Calculated properties

Cd4SnSe2Te3 (R3m)
functional: DFT (r2SCAN)
remark: without LO-TO splitting
highest optical phonon frequency at Γ: 154 1/cm

AlBiF6 (R-3), at 16 gigapascals
functional: PET-MAD-S 1.6 (machine-learned potential)
remark: without LO-TO splitting
highest optical phonon frequency at Γ: 665 1/cm

B2 PdCu (Pm-3m), at 16 GPa
functional: MEAM (force field)
remark: without LO-TO splitting
highest optical phonon frequency at Γ: 212 1/cm

SnAcMgBr (R-3m)
functional: r2SCAN+D3(BJ)
remark: without LO-TO splitting
highest optical phonon frequency at Γ: 248 1/cm